Computed values

- single adatom of In at a step of type A (square microfacet) on Ru(0001): transition-state theory on RPBE with PBEsol's prefactor (remark: the same calculation in r2SCAN+rVV10 missed its lab check on barriers) hopping rate per path for step descent at 25 °C 1.6e+10 s⁻¹, hopping rate per path for step descent at 100 °C 3.6e+10 s⁻¹